formula & symmetry & functional & difference 1/ε∞ − 1/ε0 behind the cooling \\
\hline
zinc-blende ZnSe & F$\bar{4}$3m & r²SCAN+rVV10 & 0.0489 \\
potassium hydroxide (KOH) & Cmc2$_{1}$ & r²SCAN & 0.2932 \\
Ba4N2HI & R-3m & r²SCAN+rVV10 & 0.1480 \\